Calculated properties

aluminum [No. 225], Cd solute | optB86b-vdW on r²SCAN geometries (remark: the same calculation in r2SCAN missed its lab check on differences between solutes) | equilibrium activation energy for diffusion by the vacancy mechanism, relative to its most stable site 0.99 eV